Computed values

With PBE0-D3(BJ), we obtain for the gas-phase reaction Nb(NMe2)5 + H2 → NbH(NMe2)4 + HNMe2 (remark: not checked against measurements) a one-step activation enthalpy at 298 K relative to the separated reactants of 83.2 kJ mol⁻¹ and an activation entropy at 298 K and 1 bar for a single step, relative to separated reactants of -112 J/(mol K).